Relaxed structures from a DFT study of Cl substituting for Al at the coincidence interface of RuAl(110) with O-terminated α-quartz SiO2(0001)

They can include metastable forms and reference structures, such as a clean host or a free molecule. Learned potentials proposed many of the starting structures, and made any amorphous part.

A periodic cell (Al65ClO72Ru66Si30), relaxed in r2SCAN with the first 38 atoms held:
234
Lattice="0 8.4365 0 -14.9137 0 0 -0.4803 -0.4658 24.4985" pbc="T T T"
Si -7.204 1.386 21.048
Si -12.244 1.448 21.085
Si -4.684 5.603 21.059
Si -9.737 5.685 21.062
Si -2.287 1.564 21.209
Si -14.626 5.866 21.15
O -5.94 1.934 21.897
O -3.353 5.96 21.913
O -13.342 0.714 22.037
O -10.944 1.733 22.004
O -10.786 4.905 22.041
O -5.75 5.009 22.131
O -13.321 6.007 22.081
O -8.534 6.11 22.073
O -8.107 0.61 22.187
O -1.005 1.626 22.215
O -3.445 1.168 22.319
O -0.766 5.387 22.341
Al -2.356 5.418 23.339
Al -5.171 1.172 23.378
Al -14.395 1.254 23.397
Ru -10.044 3.383 23.498
Ru -6.549 3.363 23.513
Al -11.093 0.989 23.643
Al -8.234 5.227 23.639
Al -11.251 5.661 23.627
Ru -9.485 7.542 23.556
Ru -12.856 7.611 23.581
Ru -3.693 7.573 23.608
Al -8.305 1.555 23.715
Ru -0.801 3.388 23.709
Al -14.129 5.356 23.68
Ru -6.838 7.683 23.672
Al -2.236 1.227 23.808
Ru -3.743 3.349 23.796
Al -5.337 5.646 23.759
Ru -0.823 7.485 23.801
Ru -12.723 3.238 23.884
Ru -6.251 1.723 1.098
Ru -12.258 1.821 1.052
Ru -3.249 5.914 1.108
Ru -9.255 5.964 1.136
Ru -0.353 6.014 1.142
Ru -9.275 1.734 1.179
Ru -0.251 1.707 1.197
Ru -3.346 1.766 1.18
Al -7.784 3.847 1.155
Al -4.853 3.873 1.236
Ru -12.228 5.934 1.178
Ru -6.313 5.971 1.173
Al -10.753 8.056 1.155
Al -7.793 8.075 1.249
Al -4.768 8.06 1.191
Al -1.747 3.825 1.287
Al -13.828 3.902 1.319
Al -10.653 3.883 1.309
Al -13.66 8.066 1.256
Al -1.871 8.111 1.269
Al -13.713 1.739 3.33
Al -7.757 1.733 3.276
Al -1.805 1.738 3.292
Al -10.786 1.753 3.306
Al -4.832 1.752 3.296
Ru -9.247 3.838 3.331
Ru -3.305 3.846 3.297
Ru -12.259 3.855 3.338
Ru -6.31 3.868 3.271
Al -13.743 5.969 3.315
Al -10.747 5.954 3.312
Al -7.816 5.977 3.3
Al -4.771 5.957 3.259
Al -1.817 5.965 3.305
Ru -12.227 8.067 3.306
Ru -9.286 8.081 3.297
Ru -6.284 8.063 3.3
Ru -3.323 8.076 3.296
Ru -0.315 8.068 3.295
Ru -0.322 3.853 3.37
Ru -3.313 1.745 5.383
Ru -0.323 1.749 5.43
Ru -9.281 1.769 5.439
Ru -6.302 1.753 5.405
Al -10.819 3.852 5.402
Al -7.747 3.864 5.385
Al -4.802 3.86 5.356
Al -1.849 3.855 5.426
Ru -6.286 5.972 5.373
Ru -3.306 5.975 5.393
Ru -0.338 5.961 5.432
Al -13.781 8.068 5.377
Al -10.726 8.08 5.399
Al -7.82 8.081 5.394
Al -4.801 8.083 5.394
Al -1.807 8.081 5.372
Ru -12.269 1.714 5.477
Al -13.715 3.859 5.461
Ru -9.293 5.946 5.45
Ru -12.257 5.989 5.472
Al -7.764 6.018 7.437
Al -10.79 1.748 7.542
Al -7.785 1.728 7.51
Al -4.79 1.759 7.51
Al -1.841 1.763 7.492
Ru -9.277 3.859 7.504
Ru -6.312 3.858 7.509
Ru -3.381 3.862 7.494
Ru -0.351 3.854 7.519
Al -13.804 5.922 7.522
Al -4.792 5.992 7.453
Al -1.836 5.957 7.55
Ru -12.308 8.065 7.54
Ru -6.313 8.106 7.469
Ru -3.266 8.077 7.459
Al -13.786 1.791 7.57
Al -10.799 5.963 7.575
Ru -9.373 8.077 7.646
Ru -0.291 8.068 7.568
Ru -12.2 3.864 7.695
Al -4.774 8.19 9.396
Ru -7.878 3.988 9.532
Al -1.909 3.963 9.474
Al -1.843 7.932 9.537
Ru -9.284 1.703 9.639
Al -13.961 3.812 9.616
Al -4.82 3.859 9.636
Ru -6.288 5.992 9.564
Ru -9.188 6.096 9.602
Ru -13.648 8.138 9.616
Al -7.579 8.162 9.641
Ru -6.295 1.83 9.694
Ru -3.256 1.781 9.684
Ru -0.458 1.77 9.677
Ru -3.443 6.013 9.75
Ru -12.256 1.813 9.771
Ru -10.442 3.92 9.791
Ru -12.449 5.888 9.754
Ru -0.321 5.955 9.821
Ru -11.081 8.082 9.753
Ru -12.229 3.584 11.431
Ru -9.246 7.808 11.445
Al -7.766 2.532 11.531
Cl -1.978 0.898 11.594
Al -10.823 5.931 11.615
Al -4.963 6.668 11.573
Al -4.912 1.542 11.689
Al -2.084 5.695 11.766
Al -7.588 5.8 11.75
Al -10.487 1.76 11.911
Al -0.869 2.944 11.865
Al -13.554 6.242 12.154
O -4.834 -0.093 12.579
O -2.221 3.963 12.586
O -7.521 4.208 12.655
O -9.017 2.373 12.924
O -13.382 4.581 12.947
O -14.527 7.462 12.944
O -10.434 0.34 13.021
O -4.474 2.592 12.994
O -6.343 6.521 12.955
O -11.864 6.586 13.004
O -14.821 2.463 13.211
O -2.021 6.542 13.278
Si -3.398 3.522 13.7
Si -5.767 7.788 13.823
Si -8.416 3.563 13.861
Si -0.89 7.47 13.932
Si -13.927 3.49 14.037
Si -11.206 7.73 13.967
O -4.162 4.815 14.321
O -6.831 0.435 14.364
O -1.644 0.415 14.379
O -9.526 4.54 14.484
O -12.323 0.101 14.799
O -12.737 2.741 14.862
O -2.639 2.792 14.915
O -7.476 2.93 15.007
O -14.842 4.349 15.048
O -10.159 7.028 15.001
O -4.903 7.223 15.057
O -0.328 6.962 15.373
Si -2.024 1.447 15.545
Si -7.036 1.491 15.605
Si -4.41 5.77 15.604
Si -12.258 1.441 15.7
Si -9.609 5.667 15.665
Si -14.633 5.63 15.991
O -10.723 1.67 16.176
O -8.112 5.851 16.24
O -13.058 5.804 16.294
O -5.636 1.666 16.37
O -0.701 1.848 16.374
O -3.032 5.96 16.417
O -3.116 0.875 16.612
O -8.202 0.973 16.591
O -5.576 5.193 16.587
O -10.589 5.159 16.845
O -13.173 1.171 17.002
Si -9.629 1.274 17.303
O -0.543 5.348 17.344
Si -7 5.403 17.341
Si -4.499 1.136 17.394
Si -12.049 5.429 17.491
Si -14.669 1.363 17.572
Si -2.112 5.515 17.665
O -4.968 -0.246 18.071
O -10.048 -0.076 18.091
O -7.44 4.039 18.098
O -15.242 -0.011 18.199
O -2.606 4.07 18.155
O -9.533 2.509 18.338
O -12.578 4.113 18.264
O -6.939 6.566 18.458
O -12.016 6.665 18.523
O -4.354 2.213 18.598
O -14.637 2.49 18.73
O -2.211 6.631 18.833
Si -8.547 3.492 19.16
Si -5.995 7.644 19.192
Si -11.06 7.767 19.206
Si -3.558 3.432 19.27
Si -13.62 3.562 19.374
Si -1.227 7.789 19.372
O -6.878 0.403 19.808
O -11.955 0.53 19.793
O -4.553 4.556 19.835
O -9.343 4.738 19.807
O -14.499 4.755 20.008
O -2.167 0.467 20.055
O -7.909 2.674 20.384
O -5.192 6.989 20.414
O -10.276 7.068 20.423
O -2.64 2.966 20.525
O -15.142 7.238 20.512
O -12.81 2.87 20.576

A periodic cell (Al66O72Ru66Si30), relaxed in r2SCAN with the first 38 atoms held:
234
Lattice="0 8.4365 0 -14.9137 0 0 -0.4803 -0.4658 24.4985" pbc="T T T"
Si -7.204 1.386 21.048
Si -12.244 1.448 21.085
Si -4.684 5.603 21.059
Si -9.737 5.685 21.062
Si -2.287 1.564 21.209
Si -14.626 5.866 21.15
O -5.94 1.934 21.897
O -3.353 5.96 21.913
O -13.342 0.714 22.037
O -10.944 1.733 22.004
O -10.786 4.905 22.041
O -5.75 5.009 22.131
O -13.321 6.007 22.081
O -8.534 6.11 22.073
O -8.107 0.61 22.187
O -1.005 1.626 22.215
O -3.445 1.168 22.319
O -0.766 5.387 22.341
Al -2.356 5.418 23.339
Al -5.171 1.172 23.378
Al -14.395 1.254 23.397
Ru -10.044 3.383 23.498
Ru -6.549 3.363 23.513
Al -11.093 0.989 23.643
Al -8.234 5.227 23.639
Al -11.251 5.661 23.627
Ru -9.485 7.542 23.556
Ru -12.856 7.611 23.581
Ru -3.693 7.573 23.608
Al -8.305 1.555 23.715
Ru -0.801 3.388 23.709
Al -14.129 5.356 23.68
Ru -6.838 7.683 23.672
Al -2.236 1.227 23.808
Ru -3.743 3.349 23.796
Al -5.337 5.646 23.759
Ru -0.823 7.485 23.801
Ru -12.723 3.238 23.884
Ru -12.242 1.825 1.048
Ru -6.23 1.727 1.099
Ru -3.234 5.925 1.109
Ru -9.235 5.971 1.134
Ru -0.339 6.024 1.142
Ru -9.257 1.737 1.176
Ru -0.24 1.713 1.193
Ru -3.331 1.771 1.185
Al -7.755 3.85 1.152
Al -4.831 3.881 1.236
Ru -12.212 5.941 1.174
Ru -6.295 5.977 1.177
Al -10.731 8.059 1.152
Al -4.75 8.065 1.195
Al -1.735 3.833 1.285
Al -13.816 3.909 1.313
Al -10.628 3.889 1.301
Al -13.645 8.074 1.258
Al -7.769 8.081 1.254
Al -1.856 8.119 1.278
Al -7.708 1.743 3.271
Al -13.687 1.753 3.319
Al -10.739 1.766 3.295
Al -4.789 1.765 3.313
Al -1.781 1.75 3.298
Ru -9.195 3.85 3.313
Ru -12.223 3.869 3.312
Ru -6.264 3.88 3.274
Ru -3.274 3.858 3.3
Al -13.719 5.982 3.308
Al -10.704 5.965 3.301
Al -7.77 5.991 3.302
Al -4.73 5.969 3.265
Al -1.789 5.98 3.306
Ru -12.19 8.08 3.301
Ru -9.248 8.093 3.302
Ru -6.239 8.076 3.315
Ru -3.294 8.09 3.312
Ru -0.282 8.085 3.304
Ru -0.295 3.863 3.361
Al -10.738 3.869 5.338
Ru -12.208 1.735 5.43
Ru -9.2 1.777 5.424
Ru -6.242 1.768 5.425
Ru -3.259 1.769 5.415
Ru -0.288 1.766 5.434
Al -13.674 3.882 5.42
Al -7.67 3.884 5.377
Al -4.747 3.878 5.37
Al -1.81 3.877 5.418
Ru -12.206 6.01 5.436
Ru -9.224 5.966 5.444
Ru -6.219 5.997 5.382
Ru -3.255 5.996 5.412
Ru -0.301 5.987 5.426
Al -13.735 8.089 5.394
Al -10.678 8.097 5.415
Al -7.754 8.094 5.411
Al -4.735 8.107 5.437
Al -1.77 8.102 5.386
Al -7.676 6.034 7.442
Al -10.685 1.749 7.474
Al -13.702 1.802 7.492
Al -7.711 1.752 7.542
Al -4.703 1.783 7.547
Ru -12.068 3.887 7.545
Ru -9.183 3.879 7.459
Ru -6.226 3.881 7.533
Ru -3.303 3.901 7.518
Ru -0.307 3.895 7.488
Al -13.756 5.968 7.485
Al -10.721 6.006 7.528
Al -4.724 6.033 7.48
Ru -6.245 8.137 7.509
Ru -3.172 8.115 7.522
Al -1.763 1.792 7.554
Al -1.775 6.003 7.593
Ru -12.244 8.085 7.552
Ru -0.262 8.086 7.594
Ru -9.271 8.086 7.665
Al -13.695 3.856 9.337
Al -4.696 8.233 9.444
Ru -7.82 3.999 9.529
Al -1.836 3.971 9.505
Ru -13.637 -0.165 9.631
Ru -12.09 1.835 9.638
Ru -12.335 5.957 9.595
Ru -6.219 6.024 9.588
Ru -9.107 6.135 9.611
Ru -9.227 1.741 9.654
Ru -0.231 1.843 9.701
Ru -6.189 1.865 9.725
Al -4.714 3.895 9.68
Ru -10.376 4.001 9.684
Al -1.726 8.062 9.734
Al -7.521 8.211 9.72
Ru -3.128 1.794 9.836
Ru -3.367 6.074 9.776
Ru -11.023 8.094 9.783
Ru -0.254 5.913 9.98
Ru -12.095 3.522 11.316
Al -7.684 2.512 11.538
Ru -9.311 7.774 11.483
Al -14.559 4.171 11.623
Al -10.911 5.878 11.613
Al -4.952 6.712 11.601
Al -7.569 5.804 11.739
Al -4.73 1.543 11.76
Al -1.784 2.425 11.82
Al -13.675 7.026 11.838
Al -2.162 5.665 11.854
Al -10.417 1.75 11.968
O -4.819 -0.108 12.64
O -7.538 4.221 12.647
O -2.562 3.973 12.654
O -8.907 2.29 12.95
O -0.293 2.778 12.884
O -12.102 6.693 12.868
O -14.656 7.939 12.949
O -13.315 4.295 12.962
O -6.401 6.565 12.971
O -10.507 0.344 13.082
O -4.681 2.525 13.221
O -2.037 6.618 13.296
Si -3.646 3.566 13.836
Si -5.827 7.825 13.843
Si -8.392 3.543 13.858
Si -0.984 7.647 13.918
Si -11.313 7.677 13.927
Si -14.15 3.381 14.016
O -1.797 0.584 14.333
O -6.898 0.476 14.356
O -4.377 4.886 14.401
O -9.564 4.431 14.498
O -13.158 2.434 14.842
O -12.391 -0.052 14.884
O -10.268 6.883 14.881
O -2.794 2.908 15.05
O -7.431 2.989 15.024
O -14.965 4.399 14.956
O -5.024 7.29 15.133
O -0.37 7.051 15.309
Si -7.116 1.513 15.605
Si -2.17 1.529 15.594
Si -9.7 5.588 15.64
Si -12.437 1.301 15.745
Si -4.548 5.843 15.689
Si -14.735 5.679 15.917
O -10.934 1.711 16.202
O -13.165 5.794 16.27
O -8.234 5.849 16.269
O -0.811 1.868 16.4
O -8.377 1.029 16.49
O -5.768 1.632 16.464
O -3.145 6.011 16.461
O -3.226 0.866 16.627
O -5.683 5.246 16.677
O -10.706 5.108 16.807
O -13.316 1.04 17.066
Si -9.775 1.292 17.27
O -0.652 5.379 17.263
Si -4.598 1.101 17.44
Si -7.13 5.41 17.382
Si -12.155 5.404 17.465
Si -14.804 1.329 17.606
Si -2.203 5.499 17.664
O -10.156 -0.093 18.02
O -5.03 -0.31 18.078
O -7.535 4.013 18.089
O -2.679 4.028 18.101
O -0.509 -0.042 18.177
O -12.694 4.074 18.207
O -9.626 2.482 18.353
O -12.077 6.62 18.524
O -7.069 6.559 18.518
O -4.411 2.168 18.647
O -14.722 2.446 18.772
O -2.273 6.544 18.902
Si -8.619 3.454 19.166
Si -6.06 7.609 19.21
Si -11.108 7.735 19.185
Si -3.59 3.404 19.265
Si -13.679 3.53 19.37
Si -1.309 7.736 19.404
O -6.896 0.405 19.808
O -11.973 0.503 19.805
O -4.555 4.544 19.844
O -9.386 4.71 19.817
O -14.525 4.743 20.011
O -2.229 0.414 20.102
O -7.939 2.653 20.376
O -5.229 6.971 20.417
O -10.273 7.051 20.379
O -12.816 2.857 20.544
O -2.622 2.95 20.487
O -15.147 7.229 20.492

A periodic cell (Al65ClO72Ru66Si30), relaxed in r2SCAN with the first 38 atoms held:
234
Lattice="0 8.4365 0 -14.9137 0 0 -0.4803 -0.4658 24.4985" pbc="T T T"
Si -7.204 1.386 21.048
Si -12.244 1.448 21.085
Si -4.684 5.603 21.059
Si -9.737 5.685 21.062
Si -2.287 1.564 21.209
Si -14.626 5.866 21.15
O -5.94 1.934 21.897
O -3.353 5.96 21.913
O -13.342 0.714 22.037
O -10.944 1.733 22.004
O -10.786 4.905 22.041
O -5.75 5.009 22.131
O -13.321 6.007 22.081
O -8.534 6.11 22.073
O -8.107 0.61 22.187
O -1.005 1.626 22.215
O -3.445 1.168 22.319
O -0.766 5.387 22.341
Al -2.356 5.418 23.339
Al -5.171 1.172 23.378
Al -14.395 1.254 23.397
Ru -10.044 3.383 23.498
Ru -6.549 3.363 23.513
Al -11.093 0.989 23.643
Al -8.234 5.227 23.639
Al -11.251 5.661 23.627
Ru -9.485 7.542 23.556
Ru -12.856 7.611 23.581
Ru -3.693 7.573 23.608
Al -8.305 1.555 23.715
Ru -0.801 3.388 23.709
Al -14.129 5.356 23.68
Ru -6.838 7.683 23.672
Al -2.236 1.227 23.808
Ru -3.743 3.349 23.796
Al -5.337 5.646 23.759
Ru -0.823 7.485 23.801
Ru -12.723 3.238 23.884
Ru -6.244 1.731 1.099
Ru -12.247 1.827 1.05
Ru -3.244 5.925 1.109
Ru -9.245 5.973 1.137
Ru -0.347 6.025 1.14
Ru -9.267 1.74 1.178
Ru -0.248 1.715 1.19
Ru -3.341 1.776 1.178
Al -7.773 3.853 1.159
Al -4.846 3.884 1.24
Ru -12.22 5.941 1.176
Ru -6.306 5.978 1.177
Al -10.742 8.06 1.153
Al -4.763 8.067 1.191
Al -1.743 3.836 1.285
Al -13.821 3.911 1.316
Al -10.638 3.892 1.307
Al -13.651 8.076 1.255
Al -7.781 8.083 1.252
Al -1.869 8.121 1.27
Al -7.736 1.746 3.273
Al -13.701 1.758 3.299
Al -10.757 1.77 3.298
Al -4.821 1.772 3.293
Al -1.794 1.756 3.284
Ru -12.236 3.876 3.328
Ru -9.224 3.858 3.335
Ru -6.295 3.886 3.281
Ru -3.294 3.863 3.301
Al -13.731 5.985 3.311
Al -10.723 5.969 3.312
Al -7.794 5.993 3.309
Al -4.758 5.972 3.269
Al -1.812 5.985 3.303
Ru -12.207 8.082 3.303
Ru -9.268 8.092 3.301
Ru -6.263 8.077 3.309
Ru -3.316 8.096 3.301
Ru -0.302 8.086 3.288
Ru -0.312 3.873 3.361
Ru -12.255 1.748 5.424
Ru -9.239 1.782 5.428
Ru -6.272 1.773 5.41
Ru -3.3 1.779 5.378
Ru -0.295 1.781 5.404
Al -13.7 3.898 5.438
Al -10.78 3.872 5.395
Al -7.712 3.883 5.403
Al -4.789 3.89 5.371
Al -1.827 3.887 5.426
Ru -6.267 6 5.399
Ru -3.289 6.004 5.404
Ru -0.328 5.993 5.415
Al -13.772 8.091 5.37
Al -10.695 8.106 5.412
Al -7.787 8.097 5.402
Al -4.776 8.108 5.418
Al -1.794 8.114 5.367
Ru -12.222 6.018 5.46
Ru -9.258 5.961 5.474
Al -1.816 1.814 7.434
Al -13.752 1.818 7.539
Al -10.77 1.762 7.46
Al -7.739 1.773 7.513
Al -4.744 1.795 7.511
Ru -9.225 3.87 7.51
Ru -3.352 3.914 7.498
Ru -0.314 3.896 7.512
Al -13.795 5.973 7.475
Al -7.736 6.032 7.503
Al -4.766 6.038 7.474
Ru -12.309 8.111 7.49
Ru -6.288 8.137 7.498
Ru -3.222 8.123 7.483
Ru -0.299 8.133 7.549
Ru -12.164 3.885 7.633
Ru -6.283 3.891 7.556
Al -10.732 6.01 7.588
Al -1.805 6.013 7.557
Ru -9.288 8.102 7.647
Al -4.715 -0.178 9.414
Al -1.861 4.021 9.453
Ru -9.313 1.741 9.552
Ru -12.222 1.884 9.603
Al -13.935 3.853 9.636
Ru -7.868 4.027 9.625
Ru -12.405 5.923 9.604
Ru -6.215 6.041 9.609
Ru -13.654 8.096 9.639
Ru -3.136 1.837 9.723
Ru -0.433 1.775 9.688
Ru -6.211 1.877 9.68
Al -4.748 3.914 9.673
Ru -10.429 4.029 9.716
Al -1.788 8.049 9.664
Ru -11.063 8.103 9.662
Al -7.526 8.22 9.71
Ru -0.299 6.005 9.801
Ru -3.379 6.078 9.759
Ru -9.101 6.229 9.845
Ru -12.12 3.815 11.33
Ru -9.482 -0.069 11.377
Al -7.81 2.204 11.446
Al -10.896 6.105 11.509
Al -4.843 6.802 11.592
Al -4.699 1.614 11.676
Al -1.97 5.706 11.739
Al -14.124 1.004 11.799
Al -1.369 2.692 11.753
Al -7.496 5.871 11.789
Al -13.626 6.273 11.964
Cl -11.975 1.661 12.325
O -4.644 0.02 12.638
O -2.246 4.015 12.659
O -14.483 7.953 12.845
O -8.654 2.37 12.938
O -13.469 4.633 12.892
O -11.917 6.69 12.9
O -6.243 6.724 12.859
O -14.884 2.39 12.978
O -4.534 2.711 13.018
O -7.929 4.866 13.105
O -1.823 6.63 13.201
O -9.814 8.177 13.288
Si -3.462 3.623 13.744
Si -5.687 7.934 13.814
Si -14.037 3.492 13.911
Si -8.414 3.605 13.934
Si -0.827 7.643 13.899
Si -11.087 7.558 14.045
O -6.752 0.569 14.335
O -4.175 4.947 14.33
O -1.657 0.518 14.38
O -12.144 0.126 14.746
O -12.959 2.681 14.827
O -9.716 4.095 14.79
O -14.982 4.34 14.912
O -2.727 2.853 14.958
O -7.322 3.076 15.037
O -4.918 7.315 15.086
O -10.473 6.616 15.19
O -15.02 6.999 15.195
Si -2.1 1.515 15.583
Si -7.046 1.59 15.586
Si -4.464 5.86 15.636
Si -12.305 1.444 15.667
Si -9.735 5.343 15.819
Si -14.638 5.596 15.878
O -10.849 1.789 16.264
O -13.072 5.628 16.262
O -8.228 5.711 16.289
O -0.784 1.908 16.419
O -3.082 6.033 16.447
O -8.304 1.05 16.457
O -5.707 1.666 16.476
O -3.178 0.87 16.599
O -5.622 5.25 16.59
O -13.277 1.082 16.911
O -10.626 4.959 17.108
O -0.598 5.41 17.213
Si -9.68 1.313 17.278
Si -4.539 1.124 17.433
Si -7.052 5.384 17.352
Si -12.118 5.367 17.545
Si -14.725 1.333 17.562
Si -2.14 5.526 17.649
O -10.091 -0.064 18.041
O -4.96 -0.275 18.103
O -0.413 -0.048 18.144
O -2.609 4.063 18.118
O -7.391 4.022 18.164
O -12.697 4.091 18.331
O -9.502 2.486 18.37
O -6.996 6.588 18.436
O -12.097 6.688 18.48
O -4.331 2.192 18.634
O -14.662 2.398 18.776
O -2.206 6.578 18.877
Si -8.535 3.483 19.186
Si -6.029 7.629 19.191
Si -11.091 7.762 19.163
Si -3.538 3.433 19.265
Si -13.702 3.516 19.432
Si -1.241 7.767 19.378
O -6.887 0.413 19.8
O -11.957 0.542 19.783
O -4.524 4.559 19.836
O -9.329 4.728 19.827
O -14.593 4.714 20.037
O -2.171 0.443 20.075
O -7.918 2.68 20.428
O -10.306 7.039 20.374
O -5.238 6.97 20.419
O -2.604 2.967 20.51
O -15.107 7.24 20.486
O -12.857 2.869 20.631

A periodic cell (Al65ClO72Ru66Si30), relaxed in r2SCAN with the first 38 atoms held:
234
Lattice="0 8.4365 0 -14.9137 0 0 -0.4803 -0.4658 24.4985" pbc="T T T"
Si -7.204 1.386 21.048
Si -12.244 1.448 21.085
Si -4.684 5.603 21.059
Si -9.737 5.685 21.062
Si -2.287 1.564 21.209
Si -14.626 5.866 21.15
O -5.94 1.934 21.897
O -3.353 5.96 21.913
O -13.342 0.714 22.037
O -10.944 1.733 22.004
O -10.786 4.905 22.041
O -5.75 5.009 22.131
O -13.321 6.007 22.081
O -8.534 6.11 22.073
O -8.107 0.61 22.187
O -1.005 1.626 22.215
O -3.445 1.168 22.319
O -0.766 5.387 22.341
Al -2.356 5.418 23.339
Al -5.171 1.172 23.378
Al -14.395 1.254 23.397
Ru -10.044 3.383 23.498
Ru -6.549 3.363 23.513
Al -11.093 0.989 23.643
Al -8.234 5.227 23.639
Al -11.251 5.661 23.627
Ru -9.485 7.542 23.556
Ru -12.856 7.611 23.581
Ru -3.693 7.573 23.608
Al -8.305 1.555 23.715
Ru -0.801 3.388 23.709
Al -14.129 5.356 23.68
Ru -6.838 7.683 23.672
Al -2.236 1.227 23.808
Ru -3.743 3.349 23.796
Al -5.337 5.646 23.759
Ru -0.823 7.485 23.801
Ru -12.723 3.238 23.884
Ru -6.248 1.719 1.1
Ru -12.248 1.817 1.051
Ru -3.245 5.911 1.106
Ru -9.249 5.96 1.138
Ru -0.345 6.011 1.141
Ru -9.267 1.729 1.181
Ru -0.246 1.702 1.192
Ru -3.343 1.764 1.178
Al -7.775 3.844 1.157
Al -4.851 3.87 1.241
Ru -12.219 5.928 1.177
Ru -6.307 5.967 1.176
Al -10.743 8.051 1.155
Al -4.764 8.057 1.194
Al -1.742 3.821 1.288
Al -13.819 3.896 1.32
Al -10.64 3.877 1.311
Al -13.65 8.062 1.255
Al -7.786 8.069 1.254
Al -1.868 8.107 1.269
Al -13.691 1.733 3.31
Al -10.761 1.744 3.305
Al -7.743 1.72 3.283
Al -4.828 1.745 3.296
Al -1.799 1.73 3.283
Ru -12.234 3.846 3.339
Ru -9.224 3.829 3.341
Ru -3.301 3.837 3.298
Ru -6.306 3.86 3.284
Al -10.727 5.943 3.315
Al -4.763 5.949 3.259
Al -13.728 5.959 3.31
Al -7.801 5.97 3.304
Al -1.809 5.958 3.298
Ru -12.209 8.057 3.305
Ru -9.274 8.069 3.307
Ru -6.271 8.054 3.311
Ru -3.314 8.069 3.299
Ru -0.297 8.063 3.291
Ru -0.308 3.842 3.366
Ru -6.283 1.74 5.42
Ru -3.305 1.738 5.375
Ru -0.299 1.732 5.401
Ru -9.253 1.75 5.447
Al -10.774 3.836 5.419
Al -7.729 3.849 5.427
Al -1.837 3.844 5.412
Al -4.804 3.851 5.37
Ru -0.321 5.949 5.408
Ru -6.272 5.963 5.384
Ru -3.296 5.963 5.384
Al -13.756 8.049 5.39
Al -10.716 8.06 5.423
Al -7.8 8.066 5.412
Al -4.779 8.072 5.406
Al -1.787 8.068 5.372
Ru -12.242 1.7 5.451
Al -13.689 3.841 5.452
Ru -9.26 5.929 5.461
Ru -12.229 5.966 5.457
Al -1.823 1.747 7.426
Al -4.772 5.984 7.447
Al -13.751 1.749 7.518
Al -10.775 1.707 7.507
Al -7.754 1.71 7.533
Al -4.751 1.749 7.517
Ru -0.34 3.835 7.485
Ru -3.372 3.862 7.487
Al -13.781 5.89 7.482
Al -7.728 5.989 7.476
Al -1.829 5.961 7.515
Ru -6.277 8.092 7.488
Ru -3.23 8.075 7.473
Ru -9.219 3.835 7.59
Ru -6.298 3.838 7.582
Al -10.739 5.937 7.556
Ru -12.302 8.015 7.572
Ru -9.335 8.049 7.65
Ru -0.268 8.054 7.573
Ru -12.148 3.827 7.679
Al -1.894 3.976 9.427
Al -4.708 8.219 9.411
Ru -9.296 1.666 9.613
Ru -0.44 1.73 9.646
Al -13.932 3.754 9.567
Ru -12.391 5.787 9.636
Ru -6.215 5.969 9.587
Ru -9.141 6.059 9.641
Al -1.814 7.989 9.638
Al -7.531 8.12 9.639
Ru -6.208 1.804 9.711
Al -4.75 3.844 9.68
Ru -7.838 3.911 9.684
Ru -0.331 5.889 9.702
Ru -13.667 8.105 9.706
Ru -12.278 1.777 9.761
Ru -3.121 1.794 9.758
Ru -10.407 3.884 9.839
Ru -3.42 6.038 9.751
Ru -11.039 8.078 9.773
Cl -13.769 6.527 11.37
Ru -9.25 7.95 11.411
Al -7.772 1.927 11.521
Ru -12.127 3.412 11.475
Al -10.826 5.906 11.597
Al -4.889 6.774 11.601
Al -4.65 1.587 11.723
Al -1.507 2.701 11.737
Al -2.077 5.723 11.745
Al -7.556 5.955 11.741
Al -14.11 1.248 11.806
Al -10.416 1.773 12.062
O -4.644 -0.02 12.662
O -2.332 4.077 12.656
O -7.625 4.615 12.832
O -8.868 2.436 12.913
O -14.986 2.597 12.886
O -6.289 6.731 12.878
O -14.543 0.096 13.029
O -12.994 4.267 12.975
O -1.644 6.761 13.031
O -10.289 0.352 13.146
O -4.523 2.663 13.096
O -11.452 6.424 13.123
Si -3.49 3.649 13.785
Si -5.709 7.925 13.828
Si -13.979 3.432 13.912
Si -8.371 3.685 13.859
Si -0.799 7.834 13.86
Si -11.002 7.635 14.047
O -6.792 0.578 14.306
O -4.218 4.986 14.329
O -1.86 0.528 14.407
O -9.596 4.427 14.611
O -13.102 2.418 14.827
O -14.863 4.449 14.793
O -12.205 -0.078 14.851
O -7.38 3.048 14.975
O -2.71 2.953 15.017
O -9.939 7.052 15.136
O -4.996 7.316 15.139
O -15.06 7.103 15.163
Si -7.073 1.587 15.575
Si -2.131 1.565 15.604
Si -12.364 1.28 15.7
Si -9.58 5.603 15.739
Si -4.462 5.875 15.664
Si -14.619 5.699 15.791
O -10.885 1.728 16.21
O -13.066 5.739 16.23
O -8.078 5.723 16.308
O -0.755 1.887 16.382
O -3.059 6.068 16.424
O -8.321 1.065 16.453
O -5.735 1.683 16.457
O -3.193 0.962 16.662
O -5.537 5.205 16.675
O -10.602 5.179 16.914
O -13.265 0.992 17.008
O -0.586 5.411 17.119
Si -9.711 1.32 17.255
Si -6.973 5.354 17.417
Si -4.576 1.169 17.451
Si -12.091 5.44 17.476
Si -14.73 1.34 17.569
Si -2.108 5.524 17.608
O -4.978 -0.245 18.106
O -10.075 -0.04 18.065
O -2.603 4.067 18.091
O -0.451 -0.006 18.184
O -7.37 3.99 18.19
O -9.543 2.537 18.308
O -12.608 4.131 18.271
O -6.949 6.545 18.509
O -12.078 6.704 18.483
O -4.397 2.241 18.65
O -14.634 2.472 18.72
O -2.175 6.55 18.86
Si -8.556 3.474 19.176
Si -3.533 3.452 19.249
Si -6.007 7.636 19.218
Si -11.08 7.771 19.174
Si -13.635 3.557 19.374
Si -1.261 7.762 19.395
O -6.887 0.41 19.806
O -11.955 0.534 19.796
O -4.51 4.584 19.826
O -9.335 4.731 19.817
O -14.524 4.751 20.003
O -2.212 0.417 20.098
O -7.967 2.649 20.418
O -10.293 7.045 20.382
O -5.203 6.999 20.447
O -2.597 2.959 20.486
O -15.128 7.245 20.511
O -12.824 2.869 20.58
